{"compound": "(001) NiTi4C2 surface", "space_group": "Cmcm, orthorhombic", "system": "outermost layer Ti, subsurface C and, on the other side, outermost layer TiNi, subsurface Ti", "method": "r2SCAN", "average surface energy [J/m^2]": 2.44, "azimuthally averaged mean surface stress (tensile > 0) [N/m]": 2.3}
{"compound": "(100) Co3ScC surface", "space_group": "Pm-3m, cubic", "system": "outermost layer ScCo, subsurface Co2C and, on the other side, outermost layer Co2C, subsurface ScCo", "method": "r2SCAN", "average surface energy [J/m^2]": 2.23, "azimuthally averaged mean surface stress (tensile > 0) [N/m]": 3.4}
{"compound": "(001) Au3AgSc surface", "space_group": "Cm, monoclinic", "system": "outermost layer Ag, subsurface Au and, on the other side, outermost layer Au, subsurface Au and Sc", "method": "r2SCAN", "average surface energy [J/m^2]": 1.32, "azimuthally averaged mean surface stress (tensile > 0) [N/m]": 1.6}
{"compound": "YTiRuSi2", "space_group": "I-4m2", "system": "(001) surface, ending in half a plane of Y over Si", "method": "r2SCAN", "average surface energy [J/m^2]": 2.05, "azimuthally averaged mean surface stress (tensile > 0) [N/m]": 1.7}
{"compound": "(122) BeZnTe2 surface", "space_group": "Pmn2_1, orthorhombic", "system": "outermost layer Te, subsurface Zn2Be2Te2", "method": "r2SCAN+rVV10", "average surface energy [J/m^2]": 0.49, "offset of the empty surface band minimum below the bulk CBM [eV]": 0.22, "azimuthally averaged mean surface stress (tensile > 0) [N/m]": 0.4}
{"compound": "(100) GaCo7 surface", "space_group": "Fm-3m, cubic", "system": "outermost layer Co3Ga, subsurface 4 Co and, on the other side, outermost layer 4 Co, subsurface Co3Ga", "method": "r2SCAN", "average surface energy [J/m^2]": 2.19, "azimuthally averaged mean surface stress (tensile > 0) [N/m]": 2.3}
{"compound": "(021) TiBaSeS2 surface", "space_group": "C222_1, orthorhombic", "system": "outermost layer S, subsurface BaSe and, on the other side, outermost layer S, subsurface Ti", "method": "r2SCAN", "average surface energy [J/m^2]": 0.39, "azimuthally averaged mean surface stress (tensile > 0) [N/m]": 0.7}
{"compound": "Ni3VTe2Se2", "space_group": "Cmm2", "system": "(001) surface, ending in half a plane of Ni over 2 Te and, on the other side, ending in half a plane of Ni over 2 Se", "method": "r2SCAN", "average surface energy [J/m^2]": 0.60, "azimuthally averaged mean surface stress (tensile > 0) [N/m]": 0.0}
{"compound": "(101) Fe8N surface", "space_group": "I4/mmm, tetragonal", "system": "outermost layer N, subsurface 3 Fe and, on the other side, outermost layer 3 Fe, subsurface Fe", "method": "r2SCAN", "average surface energy [J/m^2]": 2.41, "azimuthally averaged mean surface stress (tensile > 0) [N/m]": 2.0}
{"compound": "Sr7Ru6O21", "space_group": "R3", "system": "(0001) surface, ending in Sr over 3 O", "method": "r2SCAN", "average surface energy [J/m^2]": 0.59, "azimuthally averaged mean surface stress (tensile > 0) [N/m]": -0.8}
{"compound": "(001) Ta5GeB2 surface", "space_group": "I4/mcm, tetragonal", "system": "outermost layer Ge, subsurface 2 Ta and, on the other side, outermost layer 2 Ta, subsurface TaB2", "method": "r2SCAN", "average surface energy [J/m^2]": 2.74, "azimuthally averaged mean surface stress (tensile > 0) [N/m]": 3.6}
{"compound": "(0001) Zr3Y5N8 surface", "space_group": "R-3m, rhombohedral", "system": "outermost layer a half-occupied layer of Y, subsurface 4 N", "method": "r2SCAN", "average surface energy [J/m^2]": 2.46, "azimuthally averaged mean surface stress (tensile > 0) [N/m]": 1.3}